{"compound": "BaLaAu2Sn2", "space_group": "C2/m", "method": "GGA-PBEsol", "average DOS within approximately ±0.4 eV of the Fermi level [states/eV per atom]": 0.432}
{"compound": "Pd2CuZn", "space_group": "Cmmm", "method": "r²SCAN", "average DOS within approximately ±0.4 eV of the Fermi level [states/eV per atom]": 0.223, "highest Gamma-point phonon wavenumber of the calculated cell [cm-1]": 226.1}
{"compound": "Hf3Rh6ZnGa2", "space_group": "Immm", "method": "r²SCAN", "average DOS within approximately ±0.4 eV of the Fermi level [states/eV per atom]": 0.521, "highest Gamma-point phonon wavenumber of the calculated cell [cm-1]": 204.4}
{"compound": "ZrNb2", "space_group": "Fmmm", "method": "GGA-PBEsol", "remark": "doubtful: it relaxed to a cell whose proportions differ from the given one's by over 8%", "average DOS within approximately ±0.4 eV of the Fermi level [states/eV per atom]": 1.381, "highest Gamma-point phonon wavenumber of the calculated cell [cm-1]": 179.1}
{"compound": "Ni5Sn", "space_group": "Cmmm", "method": "optB86b-vdW", "average DOS within approximately ±0.4 eV of the Fermi level [states/eV per atom]": 1.362, "spin polarization P close to the Fermi level [%]": -16.03, "largest local spin magnetic moment μ_spin [Bohr magnetons]": 0.177}
{"compound": "CoCuPt8", "space_group": "Cmmm", "method": "PBEsol+SOC", "average DOS within approximately ±0.4 eV of the Fermi level [states/eV per atom]": 1.363, "largest local spin magnetic moment μ_spin [Bohr magnetons]": 1.883, "highest atom-resolved orbital moment m_L in absolute value [Bohr magnetons]": 0.089}
{"compound": "Co2NbV", "space_group": "P4/mmm", "method": "SOGGA", "average DOS within approximately ±0.4 eV of the Fermi level [states/eV per atom]": 1.159, "mixing energy relative to CoV and CoNb in the P4/mmm structure [meV per atom]": 20.63}
{"compound": "Ga2SbS", "space_group": "C2/m", "method": "HSE", "average DOS within approximately ±0.4 eV of the Fermi level [states/eV per atom]": 0.318}